Computed values

Q: What does rev-vdW-DF2 give for a bilayer of ZrSSe (S-Zr-Se from the bottom) on GaSe in AbbA AbC stacking (sites lettered from the bottom, anions in capitals, strained to a common lattice) (remark: not checked against measurements; sensitive to the choice of valence shells)?
A: The stacking energy relative to AbbA BcA is 68.61 meV per unit cell and the vertical separation between the closest atomic planes of neighboring layers is 3.622 Å.

Q: What does DFT (LDA) give for a parallel heterobilayer of MgBr2 on GaSe with AbbA CaB stacking (sites labeled bottom to top, uppercase for anions and lowercase for cations, strained to the same lattice parameter) (remark: not checked against measurements)?
A: The stacking energy relative to AbbA BcA is 1.76 meV per unit cell, the vertical separation between the closest atomic planes of neighboring layers is 3.158 Å, the change in electrostatic potential from the bottom vacuum to the top vacuum is 143.8 mV, the ω_shear (rigid layers) is 13.9 cm^-1 and the rigid-layer breathing mode frequency is 27.4 cm^-1.